DFT results

a shorted capacitor of wurtzite Al0.67Sc0.33N (0001) between Ti-ended TiN(111) electrodes (16 cation planes thick, ordered alloy with zigzag chains of the rarer cation, rock-salt TiN strained to fit the film, abrupt single-domain model) was studied in PBEsol on r²SCAN+rVV10 geometries (remark: the same calculation in r2SCAN+rVV10 missed its lab check; the electrode is strained by up to 5.6%; includes any change in the interface's bonding), where its change in electron Schottky barrier height on polarization reversal (P away from minus toward the electrode) equals -0.98 eV.
a short-circuited metal-insulator-metal stack (metal: Pt(111), insulator: wurtzite AlN(0001)) (12 cation layers, fcc platinum pseudomorphic to the film, single ferroelectric domain, abrupt junctions) was studied in TASK on r²SCAN+rVV10 geometries (remark: the same calculation in r2SCAN+rVV10 missed its lab check; an electrode reconstructed; includes any change in the interface's bonding), where its change in electron Schottky barrier height on polarization reversal (P away from minus toward the electrode) equals 0.06 eV.